Calculated properties

Ti8NiCu3 [P4/mmm] | PBE | a-axis length 2.948 Å | lattice parameter c 21.10 Å